PET-OMat-S (machine-learned potential) predicts that hexagonal Ir<sub>3</sub>YSi<sub>2</sub> (#191) has a c<sub>44</sub> of 96.36 GPa, a Hill-averaged Poisson ratio of 0.270, a longitudinal wave speed c<sub>L</sub> in a polycrystal of 5.379 km/s, a polycrystalline transverse sound velocity of 3.019 km/s and an elastic-constant Debye temperature T<sub>D</sub> of 393.4 K.